Q: What does binary-encounter-Bethe (BEB) theory on Hartree-Fock orbitals with an ωB97M-V threshold give for gaseous TeF3 (name: tellurium trifluoride) (remark: not checked against measurements)?
A: The 100 eV total electron ionisation (EI) cross-section is 6.37 Å², the 200 eV total electron ionisation (EI) cross-section is 5.70 Å², the 500 eV total electron ionisation (EI) cross-section is 3.70 Å² and the 1000 eV total electron ionisation (EI) cross-section is 2.34 Å².

Task: estimate the binary-encounter-Bethe (BEB) theory on Hartree-Fock orbitals with an ωB97M-V threshold result for gaseous Zn(NCO)2 (name: bis(isocyanato)zinc) (remark: not checked against measurements).
Answer: 100 eV total electron ionisation (EI) cross-section 10.5 Å², 200 eV total electron ionisation (EI) cross-section 9.27 Å², 500 eV total electron ionisation (EI) cross-section 6.04 Å² and 1000 eV total electron ionisation (EI) cross-section 3.86 Å²

Task: estimate the binary-encounter-Bethe (BEB) theory on Hartree-Fock orbitals with an ωB97M-V threshold result for gaseous (CH2SiH3)2 (name: 1,4-disilabutane) (remark: not checked against measurements).
Answer: 100 eV total electron ionisation (EI) cross-section 12.9 Å², 200 eV total electron ionisation (EI) cross-section 9.81 Å², 500 eV total electron ionisation (EI) cross-section 5.55 Å² and 1000 eV total electron ionisation (EI) cross-section 3.31 Å²

Q: What does binary-encounter-Bethe (BEB) theory on Hartree-Fock orbitals with an ωB97M-V threshold give for gaseous BMe3 (name: trimethylborane) (remark: not checked against measurements)?
A: The 100 eV total electron ionisation (EI) cross-section is 10.7 Å², the 200 eV total electron ionisation (EI) cross-section is 8.38 Å², the 500 eV total electron ionisation (EI) cross-section is 4.85 Å² and the 1000 eV total electron ionisation (EI) cross-section is 2.92 Å².

Task: estimate the binary-encounter-Bethe (BEB) theory on Hartree-Fock orbitals with an ωB97M-V threshold result for gaseous CF3CH=CHF (name: (E)-1,3,3,3-tetrafluoropropene) (remark: not checked against measurements).
Answer: 100 eV total electron ionisation (EI) cross-section 8.61 Å², 200 eV total electron ionisation (EI) cross-section 7.87 Å², 500 eV total electron ionisation (EI) cross-section 5.18 Å² and 1000 eV total electron ionisation (EI) cross-section 3.29 Å²

Task: estimate the binary-encounter-Bethe (BEB) theory on Hartree-Fock orbitals with an ωB97M-V threshold result for gaseous AlCl2(OCH2CF3) (name: dichloro(2,2,2-trifluoroethoxo)aluminium) (remark: not checked against measurements).
Answer: 100 eV total electron ionisation (EI) cross-section 15.2 Å², 200 eV total electron ionisation (EI) cross-section 12.8 Å², 500 eV total electron ionisation (EI) cross-section 7.89 Å² and 1000 eV total electron ionisation (EI) cross-section 4.89 Å²

Q: What does binary-encounter-Bethe (BEB) theory on Hartree-Fock orbitals with an ωB97M-V threshold give for gaseous CaCl2 (name: calcium dichloride) (remark: not checked against measurements)?
A: The 100 eV total electron ionisation (EI) cross-section is 9.43 Å², the 200 eV total electron ionisation (EI) cross-section is 7.00 Å², the 500 eV total electron ionisation (EI) cross-section is 3.90 Å² and the 1000 eV total electron ionisation (EI) cross-section is 2.31 Å².

Task: estimate the binary-encounter-Bethe (BEB) theory on Hartree-Fock orbitals with an ωB97M-V threshold result for gaseous NbEtCl4 (name: tetrachloro(ethyl)niobium) (remark: not checked against measurements; Hartree-Fock's electronic state may differ from DFT's).
Answer: 100 eV total electron ionisation (EI) cross-section 20.3 Å², 200 eV total electron ionisation (EI) cross-section 16.0 Å², 500 eV total electron ionisation (EI) cross-section 9.30 Å² and 1000 eV total electron ionisation (EI) cross-section 5.61 Å²